DFT results

- CdZn5S6 (R3m): DFT (LDA) theoretical band gap 1.59 eV